According to HSE06, a regular Hf atom (as a self-trapping site) near the interface of amorphous HfO2 on amorphous SiO2 (6-coordinated site (all O) in amorphous HfO2, 1.7 Å away from interface 1) (remark: one site in one model; the glass itself may hold the carrier; this method missed its lab check; includes rebonding) has a vertical transition level relative to the a-HfO2 valence band maximum, q = -2 → -1 of 4.24 eV, an ionic relaxation energy in charge state -1 after a vertical transition from charge state -2 of 1.25 eV and a ΔQ (-1/-2) of 14.4 amu^½ Å.
According to HSE06, V_O defect in the interface region of a-HfO2 on a-Al2O3 (site with 1 Al and 3 Hf neighbors in amorphous HfO2, 0.5 Å away from interface 2) (remark: one site in one model; a metastable level; not converged with the cell's size; this method missed its lab check; includes rebonding) has a vertical transition level relative to the a-HfO2 valence band maximum, q = -1 → -2 of 5.62 eV, an ionic relaxation energy in charge state -2 after a vertical transition from charge state -1 of 1.77 eV, a vertical transition level relative to the a-HfO2 valence band maximum, q = -2 → -1 of 2.89 eV, an ionic relaxation energy in charge state -1 after a vertical transition from charge state -2 of 0.96 eV and a ΔQ (-1/-2) of 15.0 amu^½ Å.